bare (110) face of tungsten, reaction HfCp2Me2 → Hf(C5H5)2Me* + Me* (HfCp2Me2 = bis(cyclopentadienyl)dimethylhafnium) at a full inhibitor layer of butanethiol (bound by BuSH → C4H9S* + ½ H2; 6.1 per nm²), less one molecule per cell,, 1.48 nm² supercell, gas pressure 10 Pa | transition-state theory on rev-vdW-DF2//r2SCAN+rVV10 (remark: not checked against measurements; from a constrained structure, not a true saddle; the final products' energy is unknown; the reference layer relaxed to a lower form; with estimated vibrations) | log10 of the net rate per site in s⁻¹, ignoring competing reactions (150 °C): -51.3 | log10 of the net rate per site in s⁻¹, ignoring competing reactions (250 °C): -42.2 | log10 of the net rate per site in s⁻¹, ignoring competing reactions (350 °C): -36.1
model Ru native oxide: disordered RuO₂ overlayer on Ru(0001), 3.8 OH per nm², (cyclopentadienyl)trimethoxohafnium adsorbed, supercell area of 1.57 nm² | rev-vdW-DF2//r2SCAN+rVV10 (remark: not checked against measurements; includes a change of the surface's moments; includes a rearrangement of the surface; its electronic state is in doubt; one patch of a glass that a learned potential made) | molecular adsorption energy (negative if bound): -1.98 eV
Cu₂O(100) with a bridging OH density of 5.6 nm⁻², as a model of the native oxide on Cu, HfCl4 adsorbed on a full inhibitor layer of acetylacetone (enol) (bound by Hacac + OH* → C5H7O2* + H2O; 2.8 per nm²), less one molecule per cell,, supercell area of 1.43 nm² | r2SCAN+rVV10 | shortest distance from the molecule's Cl to the surface's H: 2.27 Å | shortest distance from the molecule's Hf to the surface's O: 2.23 Å | shortest distance from the molecule's Hf to an inhibitor's O: 2.10 Å | height of the precursor's Hf above the undisturbed layer's top heavy atom: -0.9 Å | net Bader charge of the adsorbed molecule: -0.17 e
bare (0001) face of ruthenium, reaction C2F3O2* + H2O → CF3COOH + OH* at a full inhibitor layer of CF3COOH (bound by CF3COOH → C2O2F3* + ½ H2; 6.3 per nm²), supercell area of 1.57 nm² | r2SCAN+rVV10 | H-O distance at the transition state (a bond that the reaction forms): 1.01 Å | O-H distance at the transition state (a bond that the reaction breaks): 1.80 Å | O-Ru distance at the transition state (a bond that the reaction breaks, shorter of two): 2.15 Å | O-Ru distance at the transition state (a bond that the reaction breaks, longer of two): 2.23 Å | lower bound on the transition state's imaginary frequency: 508 cm-1 | zero-point correction to the transition-state energy (relative to the separated reactants): 0.07 eV
non-crystalline SiO₂ with 4.1 surface OH groups per square nanometer, reaction O-H* + Hf(NMe2)4 → O-Hf(NMe2)3* + HNMe2 (Hf(NMe2)4 = tetrakis(dimethylamido)hafnium) at a full inhibitor layer of octylphosphonic acid (bound by OctPO3H2 + OH* → PC8H18O3* + H2O; 4.1 per nm²), less one molecule per cell,, supercell area of 1.45 nm² | r2SCAN+rVV10 (remark: an unconfirmed saddle; one patch of a glass that a learned potential made; the reference layer relaxed to a lower form; the slab has a lower form) | Bader charge of the reacting O atom at the transition state: -1.55 e | Bader charge of the reacting H atom at the transition state: 0.59 e | Bader charge of the reacting Hf atom at the transition state: 2.46 e | Bader charge of the reacting N atom at the transition state: -1.23 e
bare (110) face of tantalum, MoCl5 adsorbed on a full inhibitor layer of aniline (bound by aniline → C6H6N* + ½ H2; 2.4 per nm²), less one molecule per cell,, supercell area of 1.23 nm² | transition-state theory on r2SCAN+rVV10 (remark: not checked against measurements; with estimated vibrations) | Arrhenius activation energy of molecular desorption (400 °C): 7.45 eV | log10 of the prefactor of molecular desorption in s⁻¹ (400 °C): 19.0 | log10 of the rate constant of molecular desorption in s⁻¹ (250 °C): -52.9 | log10 of the rate constant of molecular desorption in s⁻¹ (400 °C): -36.8 | log10 of the rate constant of molecular desorption in s⁻¹ (550 °C): -26.7
amorphous HfO₂ with 6.7 OH per nm² plus the O-MoOF₃* groups left by O-H* + MoOF₄ → O-MoOF₃* + HF, reaction MoOF3* + H2 → MoHF3(OH)*, supercell area of 1.19 nm² | r2SCAN+rVV10 (remark: one patch of a glass that a learned potential made; the precursor's own reaction is doubtful) | length of the new H-O bond in the product: 0.96 Å | length of the new Mo-H bond in the product: 1.66 Å
clean (100)-oriented TiC surface, tricarbonyl(2,3-dimethylbutadiene)ruthenium adsorbed, 1.21 nm² supercell, gas pressure 10 Pa | transition-state theory on r2SCAN+rVV10 (remark: not checked against measurements) | log10 of the equilibrium fractional coverage by the intact molecule, ignoring reactions (250 °C): 0.0
bare (111) face of copper, reaction [C8H20NSi]* + Ru(EtCp)2 → EtCp* + [C8H20NSi]Ru(EtCp)* (Ru(EtCp)2 = bis(ethylcyclopentadienyl)ruthenium) at a full inhibitor layer of butyl(dimethylamino)dimethylsilane (bound by SiMe2(nBu)(NMe2) → SiC8H20N* + ½ H2; 1.3 per nm²), 1.48 nm² supercell, gas pressure 10 Pa | transition-state theory on rev-vdW-DF2//r2SCAN+rVV10 (remark: not checked against measurements; an unconfirmed saddle; the product can fall back, so it assumes a further step that takes 1 s; with estimated vibrations) | log10 of the net rate per site in s⁻¹, ignoring competing reactions (150 °C): -34.1 | log10 of the net rate per site in s⁻¹, ignoring competing reactions (250 °C): -30.1 | log10 of the net rate per site in s⁻¹, ignoring competing reactions (350 °C): -27.3
adsorbate-free (010) face of NiSi (Miller indices referred to the Pnma cell with b shortest), reaction HfCp(NMe2)3 → Hf(C5H5)(NMe2)2* + NMe2* (with further changes of bonds; HfCp(NMe2)3 = (cyclopentadienyl)tris(dimethylamido)hafnium), 1.13 nm² supercell, gas pressure 10 Pa | transition-state theory on optB88-vdW//r2SCAN+rVV10 (remark: r2SCAN+rVV10 missed its lab check on sticking probabilities; crowded by its periodic images; the slab has a lower form) | log10 of the rate constant of the reaction from the adsorbed state in s⁻¹ (250 °C): 9.7
clean (100)-oriented TiN surface, reaction TiBr4 → TiBr3* + Br* at a full inhibitor layer of aniline (bound by aniline → C6H6N* + ½ H2; 4.5 per nm²), less one molecule per cell,, 1.78 nm² supercell, gas pressure 10 Pa | transition-state theory on optB88-vdW//r2SCAN+rVV10 (remark: not checked against measurements; from a constrained structure, not a true saddle; the product can fall back, so it assumes a further step that takes 1 s; the top may be a constrained point on the way into the layer; with estimated vibrations) | log10 of the net rate per site in s⁻¹, ignoring competing reactions (250 °C): -6.4 | log10 of the net rate per site in s⁻¹, ignoring competing reactions (400 °C): -7.9 | log10 of the net rate per site in s⁻¹, ignoring competing reactions (550 °C): -8.8
bare (110) face of molybdenum, reaction C4H7O* + H2 → C4H8O + H* at a full inhibitor layer of butanoic acid (bound by nPrCOOH → C4H7O* + O* + ½ H2; 3.9 per nm²), 1.54 nm² supercell, gas pressure 10 Pa | transition-state theory on r2SCAN+rVV10 (remark: this method missed its lab check on layers' densities and losses; the top comes before the co-reactant splits; with estimated vibrations) | log10 of the prefactor of the reaction from the adsorbed state in s⁻¹ (250 °C): 14.1 | log10 of the rate constant of the reaction from the adsorbed state in s⁻¹ (250 °C): 12.4